Calculated properties

- CSi5 (P3m1): PET-OMat-S (machine-learned potential) Hill-averaged shear modulus GH 61.14 GPa, isotropic Young's modulus in the Voigt–Reuss–Hill (VRH) scheme 152.1 GPa, elastic stiffness c11 165.5 GPa, elastic stiffness c12 49.71 GPa, elastic stiffness c13 57.24 GPa, elastic stiffness c33 246.9 GPa
- ordered Mg0.75Zn0.25SiN2 (P1): GGA-PBEsol heat of formation -1.2 eV atom⁻¹
- PbSnSe3 (R3m): LDA DOS near EF (about ±0.2 eV) 0.289 states/eV per atom, Hill-averaged shear modulus GH 13.68 GPa, isotropic Young's modulus in the Voigt–Reuss–Hill (VRH) scheme 37.18 GPa, elastic stiffness c11 86.02 GPa, elastic stiffness c12 40.26 GPa, elastic stiffness c13 34.53 GPa
- Ta3AlC2 MAX phase, ε_biax = +2.4% in the (0001) plane: r²SCAN relative change in the (0001) interplanar spacing -1.810 %
- YLuScAlO6 (R3): GGA-PBEsol cell volume per atom 12 Å3/atom
- HfSn3S5Se3 (Pm): MACE-MPA-0+D3(BJ) (machine-learned potential) cell volume per atom 23 Å3/atom
- La2RuVO6 (P4/mmm), at 5 GPa: GGA-PBE dilatation ΔV/V -2.528 %
- La2FeAlO6 (P4/mmm), at 6 gigapascals: GGA-PBE cell volume per atom 11 Å3/atom
- LiAu2P2 (I4/mmm): GGA-PBEsol DOS near EF (about ±0.2 eV) 0.224 states/eV per atom
- Sc2YN3 (P-3m1): GGA-PBEsol (remark: doubtful) Hill-averaged shear modulus GH 146.5 GPa, isotropic Young's modulus in the Voigt–Reuss–Hill (VRH) scheme 350.3 GPa, elastic stiffness c11 384.9 GPa, elastic stiffness c12 96.59 GPa, elastic stiffness c13 91.32 GPa, elastic stiffness c33 396.3 GPa
- Hf2P3I3 (Pm), -0.8% biaxial strain in the (001) plane: GGA-PBE computed band gap 0.0 eV
- TiSiO4 (P2): optB88-vdW electron effective mass m* 2.48 m₀
- ZrSi5N8 (Pm): PET-MAD-S 1.6 (machine-learned potential) cell volume per atom 11 Å3/atom
- LaAlO3 (Imma): SevenNet-l3i5+D3(BJ) (machine-learned potential) heat of formation -3.4 eV atom⁻¹; vs expt.: La2Al2O6 (R-3c): formation enthalpy = -3588 kJ/mol (298 K)
- Ba3HfTi2O9 (Amm2): GGA-PBE computed band gap 2.3 eV
- NiSnC (F-43m): MACE-MPA-0 (machine-learned potential) elastic stiffness c11 96.74 GPa, elastic stiffness c12 121.6 GPa, elastic stiffness c44 -51.77 GPa
- Sb2O2ClBr, sheet, +4.8% uniaxial strain in its plane, at right angles to a shortest lattice vector: GGA-PBEsol ionization potential (IP) 6.6 eV
- GeHfO4 (Cmmm), uniaxial strain ∥ [001]: -1.6%: SevenNet-l3i5 (machine-learned potential) (remark: without LO-TO splitting) highest optical phonon frequency at Γ 760 1/cm
- C15 CaRh2: PET-OMat-S (machine-learned potential) cell volume per atom 18 Å3/atom
- ZnCdIn4Se8 (C2): PET-MAD-S 1.6 (machine-learned potential) cell volume per atom 28 Å3/atom
- ordered CsCl0.5Br0.5 (P4/mmm): PBE+D3(BJ) lowest zone-centre optic mode frequency (negative when imaginary) 37.25 1/cm
- ordered Mg1.5Zn1.5WN4 (Pm), ε_biax = +3% in the (001) plane: SevenNet-l3i5 (machine-learned potential) strain-induced change in total energy 12.58 meV atom⁻¹, ⟨σ∥⟩ (tension positive) 5.116 GPa
- GeSi2 (P3m1): GW (G₀W₀@PBE) computed smallest valence-to-conduction band gap at the same k-point 1.737 eV
- BaZnAsF (P4/nmm): SevenNet-0 (machine-learned potential) heat of formation -1.9 eV atom⁻¹